Computed values

Within HISS, near-interface V_N in a SiO$_2$/Si$_3$N$_4$ stack (1.8 Å into a-Si$_3$N$_4$ from interface 1, 3 Si neighbors, E$_F$ = E$_{VBM}$(a-Si$_3$N$_4$), N$_2$ molecule reference) (remark: one site in one model; the defect moves or rebonds away from this site; not checked against measurements) is found to have an E^f (q = +1) of 1.74 eV and an E^f (q = 0) of 4.70 eV.
Interstitial Cu in monoclinic HfO2 in P21/c (net spin 0 μB at charge +3 and 1 μB at charge +2) was studied in HISS (remark: such values missed their lab check), where its relaxation energy in charge state +3, from the equilibrium geometry of charge state +2 equals 1.12 eV, its S (q = +3, from the q = +2 geometry) equals 22, its effective mode energy in charge state +3, one-dimensional +3/+2 configuration coordinate equals 45 meV, its relaxation energy in charge state +2, from the equilibrium geometry of charge state +3 equals 1.24 eV, its S (q = +2, from the q = +3 geometry) equals 25 and its effective mode energy in charge state +2, one-dimensional +3/+2 configuration coordinate equals 44 meV.